linear response in r2SCAN predicts that SrPtAl2 (space group Cmcm, orthorhombic) has a r2SCAN electron-phonon coupling strength of 0.37.

linear response in r2SCAN predicts that ZrP (space group Fm-3m) has a r2SCAN electron-phonon coupling strength of 0.75.

linear response in r2SCAN predicts that PtPb4 (space group P4/nbm) has a r2SCAN electron-phonon coupling strength of 0.93.

linear response in r2SCAN predicts that Hf4AsSe3 (space group P-6m2) has a r2SCAN electron-phonon coupling strength of 0.50.

linear response in r2SCAN gives SrMg2Ga2 (space group I4/mmm) a r2SCAN electron-phonon coupling strength of 0.35.

linear response in r2SCAN predicts that LaRu2Al2B (space group P4/mmm) has a r2SCAN electron-phonon coupling strength of 0.23.

linear response in r2SCAN gives Li3Pd2 (space group R-3m, rhombohedral) a r2SCAN electron-phonon coupling strength of 0.14.

linear response in r2SCAN gives LiPdH (space group I4_1md, tetragonal) a r2SCAN electron-phonon coupling strength of 0.54.

linear response in r2SCAN gives RaBaBi (space group I4/mmm) a r2SCAN electron-phonon coupling strength of 0.31.

linear response in r2SCAN predicts that ScBeSi2 (space group I4/mmm, tetragonal) has a r2SCAN electron-phonon coupling strength of 0.49.

linear response in r2SCAN predicts that α-Pt2Si has a r2SCAN electron-phonon coupling strength of 0.26.

linear response in r2SCAN predicts that Pt4PbSb3 (space group Imm2, orthorhombic) has a r2SCAN electron-phonon coupling strength of 0.60.

linear response in r2SCAN gives CuCo2S4 (space group Fd-3m, cubic) a r2SCAN electron-phonon coupling strength of 0.53.

linear response in r2SCAN gives LaGa2 (space group P6/mmm) a r2SCAN electron-phonon coupling strength of 0.71.

linear response in r2SCAN gives IrHg4 (space group Im-3m, cubic) a r2SCAN electron-phonon coupling strength of 0.53.

linear response in r2SCAN predicts that SrPtBi (space group Pnma) has a r2SCAN electron-phonon coupling strength of 0.46.

linear response in r2SCAN predicts that NaCa4Be5Si5 (space group P-6m2, hexagonal) has a r2SCAN electron-phonon coupling strength of 0.35.

linear response in r2SCAN predicts that LiTc3Pd2 (space group P-6m2, hexagonal) has a r2SCAN electron-phonon coupling strength of 1.16.

linear response in r2SCAN predicts that YScB4 (space group P6/mmm) has a r2SCAN electron-phonon coupling strength of 0.37.

linear response in r2SCAN predicts that BaLa7Bi8 (space group Fm-3m) has a r2SCAN electron-phonon coupling strength of 0.16.

linear response in r2SCAN predicts that Ca3AgAl5 (space group P-3m1, trigonal) has a r2SCAN electron-phonon coupling strength of 0.36.

linear response in r2SCAN gives Th3ScPb3Bi (space group R3m, rhombohedral) a r2SCAN electron-phonon coupling strength of 0.10.

linear response in r2SCAN predicts that SrPtSb-type BaPtAs has a r2SCAN electron-phonon coupling strength of 0.87.

linear response in r2SCAN gives PdAg2 (space group I4/mmm) a r2SCAN electron-phonon coupling strength of 0.12.